First-principles data

Task: estimate the GGA-PBEsol result for LiAg2NbSeS3 (Cm, #8).
Answer: low-frequency dielectric constant 5.2

Q: What does GGA-PBEsol give for Cd4AsP7 (P2, #3) (remark: doubtful)?
A: The low-frequency dielectric constant is 15.9.

Q: What does GGA-PBEsol give for CdZn4S3Te2 (Imm2, #44) (remark: doubtful)?
A: The low-frequency dielectric constant is 10.9.

Task: estimate the GGA-PBEsol result for CdZn6S7 (cadmium zinc sulfide) (R3m, #160).
Answer: low-frequency dielectric constant 9.2

Task: estimate the r2SCAN+D3(BJ) result for K2PdF6 (potassium palladium fluoride) (P-3m1, #164).
Answer: low-frequency dielectric constant 5.7

Q: What does r²SCAN give for Rb2CP2 (C2/m, #12)?
A: The low-frequency dielectric constant is 6.6.

Q: What does GGA-PBEsol give for Mg2Zn2SnGeO8 (C2/m, #12)?
A: The low-frequency dielectric constant is 10.8.

Q: What does GGA-PBEsol give for Na2LaBiSe4 (sodium lanthanum bismuth selenide) (P2/m, #10)?
A: The low-frequency dielectric constant is 26.2.

Task: estimate the GGA-PBEsol result for Lu2Cu2S2TeSe (Cm, #8) (remark: doubtful).
Answer: low-frequency dielectric constant 16.8

Q: What does GGA-PBEsol give for TlHfS2Cl (P2_1/m, #11) (uniaxially strained by -1.5% along [010]) (remark: doubtful)?
A: The low-frequency dielectric constant is 24.4.

Task: estimate the GGA-PBEsol result for Bi3O4Cl (P4/mmm, #123).
Answer: low-frequency dielectric constant 35.5

Task: estimate the GGA-PBEsol result for RbLiTe (rubidium lithium telluride) (P-6m2, #187).
Answer: low-frequency dielectric constant 7.8